Simulation summary

Compound & Space group & System & Method & Result \\
\hline
trigonal BiCaCl$_{6}$K & P$\bar{3}$1c & - & AMSET without the carriers' screening of phonons (r2SCAN's bands fitted to HSE06's, with spin-orbit coupling) & n-type carrier mobility at 900 K computed with AMSET 0.0 cm2/V·s; (S²σ)_max (n-type, T = 900 K, AMSET) 0.0 μW/(cm K²); S (AMSET, n$_{e}$ = 10¹⁹ cm⁻³, T = 900 K) -555 μV/K; zT_max (n-type, 900 K, assumed κ$_{lat}$) 0.00; electron drift mobility along the second-best axis at T = 900 K from AMSET 0.0 cm2/V·s; polar optical phonon scattering rate of electrons in the pure crystal at 900 K 1618.5 per ps \\
orthorhombic GeIn$_{2}$N$_{4}$Zn & Pmn2$_{1}$ & temperature: 900, bands: hse06, carriers: electrons, doping: 19 & AMSET without the carriers' screening of phonons (r2SCAN's bands fitted to HSE06's, with spin-orbit coupling) & n-type carrier mobility at 900 K computed with AMSET 102 cm2/V·s; electron drift mobility along the second-best axis at T = 900 K from AMSET 101 cm2/V·s; POP share of the total electron scattering rate at 900 K (pure crystal) 96 %; polar optical phonon scattering rate of electrons in the pure crystal at 900 K 94.5 per ps; electron mobility at n = 10¹⁹ cm⁻³ and 900 K (AMSET) 77 cm2/V·s; electrical conductivity at an electron concentration of 10¹⁹ cm⁻³ and 900 K (AMSET) 124 S/cm \\
orthorhombic Cd$_{2}$Se$_{3}$Zn & Imm2 & - & AMSET without the carriers' screening of phonons (r2SCAN's bands fitted to HSE06's, with spin-orbit coupling) & n-type carrier mobility at 900 K computed with AMSET 95 cm2/V·s; (S²σ)_max (n-type, T = 900 K, AMSET) 4.8 μW/(cm K²); S (AMSET, n$_{e}$ = 10¹⁹ cm⁻³, T = 900 K) -189 μV/K; zT_max (n-type, 900 K, assumed κ$_{lat}$) 0.33; electron drift mobility along the second-best axis at T = 900 K from AMSET 96 cm2/V·s; polar optical phonon scattering rate of electrons in the pure crystal at 900 K 121.9 per ps \\
triclinic Al$_{4}$O$_{11}$Sc$_{4}$ & P1 & - & AMSET without the carriers' screening of phonons (r2SCAN's bands fitted to HSE06's, with spin-orbit coupling) & n-type carrier mobility at 900 K computed with AMSET 0.0 cm2/V·s; (S²σ)_max (n-type, T = 900 K, AMSET) 1.4 μW/(cm K²); S (AMSET, n$_{e}$ = 10¹⁹ cm⁻³, T = 900 K) -572 μV/K; zT_max (n-type, 900 K, assumed κ$_{lat}$) 0.12; electron drift mobility along the second-best axis at T = 900 K from AMSET 0.0 cm2/V·s; polar optical phonon scattering rate of electrons in the pure crystal at 900 K 765.8 per ps \\